Computed values

Q: What does RPA, on RPBE's structures give for a hexagonal TaRu₃(0001) slab (P6₃/mmc) (sites: 2)?
A: The adsorption energy of CO in the random phase approximation is -1.59 eV.

Q: What does the study of adsorption in the RPA (on RPBE's orbitals and r2SCAN's structures) give for a rhombohedral TiMoC₂(101̄4) slab (R3̄m) (sites: 2)?
A: The adsorption energy of CO in the random phase approximation is -0.59 eV.

Task: estimate the RPA, on RPBE's structures result for a rhombohedral Ta₂V₃Os(022̄1) slab (R3̄m).
Answer: adsorption energy of CO in the random phase approximation -3.31 eV

Task: estimate the RPA, on RPBE's structures result for a hexagonal Zr₄AlSnC₂(0001) slab (P6̄m2).
Answer: adsorption energy of CO in the random phase approximation -2.54 eV

Task: estimate the RPA, on RPBE's structures result for the (111) surface of C15 HfW2 (Fd-3m) (sites: 2).
Answer: adsorption energy of CO in the random phase approximation -2.17 eV